| formula | space group | case | theory | remark | result |
|---|---|---|---|---|---|
| polar orthorhombic HfO2 (No. 29) with La on 6.25% of cation sites, filling adjacent cation planes perpendicular to the b axis one after another, and compensating vacancies on 1.56% of O sites | - | stress-free, Hf30La2O63 cell, uniform polarization reversal with oxygen crossing the cation planes, through Pbcm | HSE06 on r2SCAN+rVV10 geometries | not checked against measurements | energy barrier to polarisation reversal, ΔEb 191.0 meV per formula unit |
| 2×1-reconstructed Si(100) slab with both atoms of every dimer singly F-terminated | - | F atom (bonded to Si of the surface) of reacted hexafluorobutadiene (split into C4F5 (on Si) and F (on Si)), coverage 0.85 per nm² | HSE06 ΔSCF on r2SCAN+rVV10 geometries | not checked against measurements; other products may be lower | gas-phase-referenced F 1s CLS (C4F6, F bonded to C, F–C 1.35 Å) -1.47 eV |
| nickel monosilicide | Pnma | I hopping between interstitial positions, at rest I takes a site of Si and pushes that atom out, in the fastest direction, along [010] | PBEsol + harmonic transition-state theory on rescaled r2SCAN geometries and vibrations | not checked against measurements; the lowest interstitial has a host atom off its site, which may take a high barrier to reach; the small cell strains the interstitial, raising its energy; the small cell strains the saddle, raising its energy; one saddle of the network is mostly a move of host atoms, with an assumed prefactor; most of the impurity would be trapped at vacancies, so a measured diffusivity would be lower | log₁₀ D (D in m²/s) at 100 °C -34.1; log₁₀ D (D in m²/s) at 400 °C -22.0; log₁₀ D (D in m²/s) at 800 °C -16.3; Arrhenius activation energy Ea of diffusion at 400 °C 2.02 eV; log₁₀ of the diffusivity prefactor in m²/s at 400 °C -6.8 |
| In-Ga-Zn oxide (amorphous, 5:1:3 metal atomic ratio) | - | In atom (with a share of the trapped electrons; neighbours O at 2.13, 2.17, 2.31 and 2.51 Å; nearest metal In at 2.84 Å; 1.59 Å from the defect) at an O vacancy holding one H (charge -1; as H on metal; the missing O was bonded to 2 In and 2 Zn; nearest metals In at 1.6 Å, In at 2.0 Å, Zn at 2.1 Å, Zn at 3.2 Å and Zn at 3.5 Å) | r2SCAN | not checked against measurements; a learned potential made the glass; metals trap two of the electrons, and in HSE06 such forms are almost never as stable as charge +1; without the cell's charged background, about 0.2 eV higher per unit of positive charge; with the core hole its sign may differ | In 1s binding energy shift without final-state effects, relative to the In average in the defect-free film 0.61 eV; In 1s BE shift (initial state only, same atom, defective minus pristine) 0.23 eV |
| amorphous Ga-Zn-O with Ga:Zn = 1:5 | - | Zn atom (bonded to 5 O; to 4 O without the defect; 2.80 Å from the defect) at interstitial H (charge -1; as a hydroxyl; nearest metals Zn at 2.4 Å, Zn at 2.5 Å, Zn at 2.5 Å, Zn at 2.8 Å and Zn at 3.1 Å) | r2SCAN | such values missed their lab check; a learned potential made the glass; it may ionize in a larger cell; metals trap two of the electrons, and in HSE06 such forms are almost never as stable as charge +1 | ⁶⁷Zn NMR quadrupolar coupling parameter C_Q -15.1 MHz; quadrupolar asymmetry parameter ηQ 0.82 |
| amorphous In-Zn-O with In:Zn = 1:1 | - | Zn atom (bonded to 4 O; 3.37 Å from the defect) at an O vacancy holding one H (charge +1; as H on metal; the missing O was bonded to 1 In and 2 Zn; nearest metals Zn at 1.7 Å, Zn at 1.9 Å, In at 2.2 Å, Zn at 3.3 Å and Zn at 3.5 Å) | LAK on r2SCAN geometries | such values missed their lab check; a learned potential made the glass | ⁶⁷Zn NMR quadrupolar coupling parameter C_Q 25.5 MHz |
| loss of cyclopentadienyl from Al(CH3CH(CH2)CH3)2(Cp)* to give Al(CH3CH(CH2)CH3)2* and (Cp)* on the Al termination of Ni2Al3(10-11) | - | - | r2SCAN+rVV10//rev-vdW-DF2 | the same calculation in rev-vdW-DF2 missed its lab check; an adsorbate's ring lies on the surface, and has nearly left its metal | ETS − EIS, with the adsorbed reactant as initial state 0.35 eV |
| [Cu(CH2N5)2(OH)(H2O)2]⁻ dissolved in water | - | square pyramidal, doublet, ligand bound by 2 ring N; ligand, in any protonation state: 5-aminotetrazolate | ωB97M-V/SMD//B3LYP-D4 with no outer waters | - | IAO partial charge of Cu 1.34 e; mean intrinsic atomic orbital charge per 5-aminotetrazolate ligand -0.80 e; mean q_IAO per H₂O ligand 0.00 e; hydroxo ligand charge q(OH) from IAO population analysis -0.73 e; charge of the most positive hydrogen atom in the intrinsic atomic orbital basis 0.425 e; spin population on Cu 0.70 |
| Si-Ge bond breaking by HF2⁻(aq) in SiGe modeled as a Si(GeH3)(SiH3)(OH)-GeH3 cluster | - | 3 further explicit waters, etchant at 1 mol/L, associative path | ωB97M-V/C-PCM//B3LYP-D4 | this method missed its lab check; no saddle was found, so a constrained structure stands in for it | Gibbs free energy of TS2 (Si–Ge bond cleavage) relative to the separated reactants at 25 °C 53.0 kJ/mol |
| 2H-tungsten disulfide | P63/mmc | H interstitial (H_i), net spin 0 μB at charge +1 and 1 μB at charge 0, in a metastable form at charge +1 | HISS | this method missed its lab check | charge-state transition level (+1/0) referenced to the VBM 1.02 eV; charge-state transition level (+1/0) under the CBM 0.63 eV |
| gas-phase protolysis MoCp2Cl2 + N2H4 → Mo(NH2NH)Cp2Cl + HCl | - | - | r2SCAN-D4//ωB97X-D3(BJ) | the same calculation in ωB97M-V missed its lab check on activation energies | enthalpy change at 298 K from the separated reactants to the singlet activated complex of step 1 of 2 88.3 kJ/mol |
| amorphous Ga-Zn-O with Ga:Zn = 5:1 | - | Ga atom (bonded to 4 O; 3.89 Å from the defect) at interstitial H (charge -1; as H on metal; nearest metals Ga at 1.6 Å, Ga at 2.6 Å, Ga at 2.7 Å, Ga at 2.8 Å and Zn at 2.9 Å) | r2SCAN | not checked against measurements; a learned potential made the glass; usually not the lowest form at this charge; without the cell's charged background, about 0.2 eV higher per unit of positive charge; with the core hole its sign may differ | Ga 1s binding energy shift without final-state effects, relative to the Ga average in the defect-free film -0.10 eV; Ga 1s BE shift (initial state only, same atom, defective minus pristine) -0.07 eV |
| (101) face of α-cristobalite SiO2 carrying 4.9 NH2 per nm² | - | etch step (*O)3SiF + HF(g) + NH3(g) → (*O)2SiF2 + *OH + NH3(g) (HF breaking the Si-O back bond, with NH3 as the proton's relay), 1.63 nm² cell | r2SCAN+rVV10 | the surface is metastable, as it has a lower form | zero-point vibrational energy (ZPVE) correction to the barrier height from the adsorbed state 0.02 eV; zero-point energy difference, transition state minus isolated reactants 0.18 eV; ΔE_ZPE (coadsorption of both molecules, before reaction) 0.16 eV; ΔZPE of reaction (isolated reactants to isolated products) 0.10 eV |
| restructured clean β-Si3N4(0001) after N-to-Br exchange of 1.3 N nm⁻² at 3 Br per N removed | - | reaction N(surface) + 3 HBr(g) → 3 Br(surface) + NH3(g), 1.50 nm² cell | HSE06//r2SCAN+rVV10 | not checked against measurements; a rebuilt layer, which a real surface needn't reach; its edge-sharing tetrahedra may be unusually reactive | mean energy of reaction for building up this coverage from zero -6.70 eV; average ΔE of reaction over the coverage range from 0.7 per nm² to the present coverage -7.39 eV |
| yttrium-doped P6₃mc ZnO with 1.39% substitution on the zinc sublattice (5.9×10²⁰ dopant atoms/cm³) | - | periodic array of neutral dopants, at the undoped r2SCAN lattice | r2SCAN | not checked against measurements | spin–orbit coupling (SOC) contribution to the Fermi level position above the conduction band bottom for rigid-band filling of the pure host to the same electron density 0.000 eV |
| hydroxylated anatase TiO2(001) at a terminal OH coverage of 4.7 nm⁻² | - | C atom (in C6H18N3Zr; bonded to 3 H and N; one of 6 alike) of the adsorbed product of the step O-H* + Zr(NMe2)4 → O-Zr(NMe2)3* + HNMe2, coverage 0.78 per nm² | HSE06 ΔSCF on r2SCAN+rVV10 geometries | its lab check passed, but had no case like this; the real surface's full reconstruction is left out; the product may have lower forms | C 1s binding energy (referenced to the vacuum level of the adsorbate-free surface, calibrated to one measured line) 290.83 eV |
| gaseous MnF3 | - | name: manganese trifluoride | G0W0@ωB97X-D3(BJ)//ωB97X-D3(BJ) | not checked against measurements | vertical ionization energy from occupied level 7 (counted from the HOMO, degenerate levels as one) 15.5 eV; vertical ionization energy from occupied level 8 (counted from the HOMO, degenerate levels as one) 15.9 eV; vertical ionization energy from occupied level 9 (counted from the HOMO, degenerate levels as one) 16.4 eV; vertical ionization energy from occupied level 10 (counted from the HOMO, degenerate levels as one) 16.8 eV; vertical ionization energy from occupied level 11 (counted from the HOMO, degenerate levels as one) 16.9 eV; vertical ionization energy from occupied level 12 (counted from the HOMO, degenerate levels as one) 17.0 eV |
| In-Ga-Zn oxide (amorphous, 3:1:1 metal atomic ratio) | - | Ga atom (bonded to 4 O; 3.31 Å from the defect) at an O vacancy holding two H (charge +2; as one H on metal and a hydroxyl; the missing O was bonded to 2 In and 1 Ga; nearest metals Ga at 1.7 Å, In at 2.3 Å, In at 2.9 Å, In at 3.3 Å and Zn at 3.4 Å) | LAK on r2SCAN geometries | such values missed their lab check; a learned potential made the glass; includes a lasting rearrangement of the glass | ⁷¹Ga quadrupolar coupling constant C_Q -16.6 MHz |
| breakdown of CCHCHCHCCHCHC already adsorbed on platinum (111) into CHCHCCHCHCHC* and adsorbed C | - | - | optB88-vdW//rev-vdW-DF2 | not checked against measurements | ΔrE for separately adsorbed species 0.02 eV |
| Si–Si bond oxidation in Si(SiH3)3-SiH3 (Si cluster model) by aqueous ClO⁻ | - | 3 further explicit waters, etchant at 1 mol/L, multistep oxidation | PBE0-D3(BJ)/SMD//B3LYP-D4 | this method missed its lab check; no saddle was found, so a constrained structure stands in for it | free energy of the Si–O bond-forming transition state TS1 relative to the isolated reactants at 25 °C 44.8 kJ/mol |
| InP (F-43m) at a substitutional Zr doping level of 6.1×10²⁰ cm⁻³ (In-site dopant fraction x = 3.12%) | - | periodic array of neutral dopants, at the undoped r2SCAN+rVV10 lattice, site symmetry -42m, no spin-orbit coupling | r2SCAN | not checked against measurements; another form is close in energy, and other methods may prefer it; dopant states pin the Fermi level, so the carrier count is an estimate | Zr contribution to the conduction band minimum 0.3 %; spin splitting at the bottom of the conduction band (E_minority − E_majority) 0.007 eV |
| pre-reaction complex of the gas-phase protonolysis NiCl2 + (CH3)2NNH2 → Ni(CH3N(CH3)NH)Cl + HCl | - | triplet | ωB97X-D3(BJ) | - | relative entropy at 298 K and 1 bar (vs. separated reactants) -156.0 J/(mol K); Hirshfeld charge of the first reactant fragment -0.43 e; sum of atomic spin populations over the first reactant 1.81 |
| amorphous In-Ga-O with In:Ga = 2:1 | - | In atom (bonded to 6 O at 2.13 to 2.32 Å), defect-free, quenched sample 6 | LAK on r2SCAN geometries | such values missed their lab check, which had only other elements; a learned potential made the glass | indium-115 quadrupolar coupling C_Q -167 MHz |
| m-hafnia | - | complex formed by a La atom occupying a Hf lattice site and an Y atom occupying a Hf lattice site (La_Hf–Y_Hf), charge -1, spin 1/2, about C1 symmetry, nucleus: Hf with 7 O at 2.04 to 2.22 Å, 3.0 Å from the atom with the most spin | r2SCAN on HSE06 geometries | this charge is never the stable one | Voronoi atomic spin population ρ -0.005 electrons |
| hydroxylated monoclinic-phase ZrO2(-111) slab with 2.3 on-top OH, 2.3 bridging OH and 2.3 H2O per nm² | - | reaction O-H* + Sn(NMe2)4 → O-Sn(NMe2)3* + HNMe2 (first ligand exchange), 1.33 nm² cell | r2SCAN+rVV10 | not checked against measurements | adsorption energy before reaction (negative if bound) -1.39 eV; reaction energy from separated reactants to separated products -0.36 eV; ΔE_rxn from the separated reactants to the separated products, at the most favourable site found -1.65 eV; E(adsorbed products) − E(separated reactants), before desorption -1.42 eV; desorption energy E_des (gaseous product) 1.07 eV |
| *CHCHCCHO → *CHCHCCO + *H over Ir(100) | - | - | harmonic transition-state theory on r2SCAN+rVV10//rev-vdW-DF2 | the same calculation in rev-vdW-DF2 missed its lab check on barriers | log₁₀ of the forward rate constant kf (s⁻¹) at 200 °C 6.4; log₁₀ of the forward rate constant kf (s⁻¹) at 300 °C 7.8; log₁₀ of the forward rate constant kf (s⁻¹) at 400 °C 8.8; log10 kb (s⁻¹ per site, unit coverages) at 300 °C 7.1 |
| the reaction Co(tmeda)Cl2* → Co(tmeda)Cl* + Cl* on Si-terminated CoSi2(111) precovered with 2.7 N(CH3)2 per nm² | - | 1.49 nm² cell, tmeda: tetramethylethylenediamine | rev-vdW-DF2 | this method missed its lab check on clean surfaces' barriers; the clean surface was searched harder than the layer; only an estimate, as no saddle converged; it binds differently on the clean surface | ETS(covered) − ETS(clean), both relative to the gas phase 0.63 eV |
| boundary diffusion of C in fcc Au along the Σ11 (113)[1-10] symmetric tilt boundary | - | - | PBEsol | the same calculation in r2SCAN missed its lab check | energy of substitutional C relative to the lowest-energy C configuration there 0.50 eV; E(C_i) − E(most stable C state there) 0.00 eV |
| GaN (10-10) facet with one Ga–NH2 bond per top Ga and one N–H bond per top N | - | reaction N-H* + WF6 → N-WF5* + HF (first ligand exchange), 0.99 nm² cell | RPBE//r2SCAN+rVV10 | not checked against measurements; other bonds change too | reaction energy from separated reactants to separated products -0.27 eV; energy of reaction with all products still adsorbed, relative to the isolated reactants -0.36 eV; desorption energy of the gaseous byproduct 0.09 eV |
| Aurivillius-phase strontium bismuth tantalate | Cmc2<sub>1</sub> | Ir substituting for Bi | r2SCAN with HSE06 band edges | spin-orbit coupling matters here, and is left out; less sure for a partly filled d or f shell; the carriers may be the host's own; a charge may not be stable; the host's gap is unsure | charge-state transition level (+4/+3) referenced to the VBM 1.07 eV; charge-state transition level (+4/+3) under the CBM 2.69 eV |
| adsorbate-free Mo (110) facet | - | C atom (in C2H6FSi; bonded to 3 H and Si, and to Mo of the surface) of reacted SiMe3F (split into C2H6FSi (on Mo) and CH3 (on Mo)), coverage 0.89 per nm² | PBEsol ΔSCF on r2SCAN+rVV10 geometries | its lab check passed, but had no case like this; other products may be lower | binding energy of the C 1s photoemission line (zero at the Fermi level, calibrated using one measured line) 284.03 eV |
| H2O adsorbed on Ru(0001) precovered with 5.9 C2H5 per nm² | - | 1.02 nm² cell | rev-vdW-DF2 | - | maximum O-H bond length within the adsorbate 0.98 Å |